With DFT-HSE06, we obtain for Ni5Sc9Ge8 (No. 71) (r2SCAN-optimized geometry with lattice parameters a < b < c) an average carrier speed at the Fermi level of 3.77 ×10⁵ m/s.
With r2SCAN + spin-orbit coupling, we obtain for ReLu2C2 (No. 62) (r²SCAN meta-GGA geometry, axes labelled c, a, b from longest to shortest) an average carrier speed at the Fermi level of 3.76 ×10⁵ m/s.
With DFT-HSE06, we obtain for SnNiLu (No. 62) (r²SCAN meta-GGA geometry, axes labelled c, a, b from longest to shortest) an average carrier speed at the Fermi level of 6.46 ×10⁵ m/s.
With DFT-PBEsol, we obtain for In5IrLa (No. 123) (structure optimized with r2SCAN) an average carrier speed at the Fermi level of 7.78 ×10⁵ m/s.
With DFT-PBEsol, we obtain for SnNi2Y2 (No. 71) (r2SCAN-optimized geometry with lattice parameters a < b < c) an average carrier speed at the Fermi level of 3.99 ×10⁵ m/s.
Calculations on AgMgSb (No. 216) (structure optimized with r2SCAN) with DFT-PBEsol (remark: without dispersion, so weakly bound layers or chains may lie too far apart) yield an average carrier speed at the Fermi level of 7.37 ×10⁵ m/s.
With DFT-PBEsol, we obtain for Ba (No. 63) (crystal structure from r2SCAN, cell edges a, c, b in order of increasing length) (remark: the structure isn't fully relaxed; the lattice has imaginary phonons at 295 K in one or more functionals) an average carrier speed at the Fermi level of 2.83 ×10⁵ m/s.
Calculations on Li2Rh3B2 (Pbam) (r2SCAN structure, axes c < a < b) with DFT-PBEsol yield an average carrier speed at the Fermi level of 6.44 ×10⁵ m/s.
Calculations on In2Au2Sr (No. 62) (r²SCAN meta-GGA geometry, axes labelled c, a, b from longest to shortest) with r2SCAN + spin-orbit coupling yield an average carrier speed at the Fermi level of 5.68 ×10⁵ m/s.
With LAK, we obtain for D024 Pd3Hf (structure optimized with r2SCAN) an average carrier speed at the Fermi level of 6.58 ×10⁵ m/s.
With LAK, we obtain for GaZr (No. 141) (structure optimized with r2SCAN) an average carrier speed at the Fermi level of 4.39 ×10⁵ m/s.
Calculations on LaGeI (No. 164) (structure optimized with r2SCAN) with DFT-r2SCAN (remark: without dispersion, so weakly bound layers or chains may lie too far apart) yield an average carrier speed at the Fermi level of 5.35 ×10⁵ m/s.